Computed values

Calculations on the (11-20) surface of Ba4RhO6 (R-3c) (ending in 2 Ba over 2 O, from the bulk band edges) with HSE06 yield an electron affinity (EA) of 1.70 eV.
Calculations on a (101) slab of CdHgMg2Se4 (I-42m) (terminated by a half layer of Se over Mg, Se and Cd, from the bulk band edges) with r2SCAN+rVV10 yield an electron affinity (EA) of 4.72 eV.
Calculations on a (0001) slab of AlNa3K6Sb4 (P6_3/mmc) (terminated by a half layer of K over Sb, from the bulk band edges) with HSE06 yield an ionization potential (IP) of 2.83 eV.
With HSE06, we obtain for the Ge_Al–Hf_Al center in wurtzite aluminum nitride (P6_3mc) a binding energy of the complex (> 0 is attractive) for E_F at the VBM of -0.56 eV, a binding energy of the complex (> 0 is attractive) for E_F at midgap of -0.56 eV, a binding energy of the complex (> 0 is attractive) for E_F at the CBM of 1.46 eV and a binding energy of the complex (> 0 is attractive) for neutral defects of 1.79 eV.
With r2SCAN, we obtain for Al and Ru on each other's sites in RuAl6 (Cmcm) (charge: 0) a swap energy ΔE_swap for two nearby atoms of 1.60 eV.
With r2SCAN, we obtain for the (011) surface of YScO3 (Ibca) (ending in Y2Sc2O6 over O, from the bulk band edges) an ionization potential (IP) of 5.22 eV.
Calculations on the Zn_Ga–V_Sb center in gallium antimonide-I with HSE06 yield a metastable ε(2+/1+) − E_v of 0.27 eV, a metastable E_c − ε(2+/1+) of 0.49 eV, a metastable ε(0/1−) − E_v of 0.65 eV and a metastable E_c − ε(0/1−) of 0.10 eV.
With HSE06, we obtain for Sr on Hf's site next to Y on Hf's site in HfO2 (Pca21) (remark: the host may rearrange around Sr_Hf–Y_Hf(+1); the host may rearrange around Sr_Hf(+1)) a binding energy of the complex (> 0 is attractive) for (Sr_Hf–Y_Hf)¹⁺ from Sr_Hf¹⁺ + Y_Hf⁰ of 0.43 eV.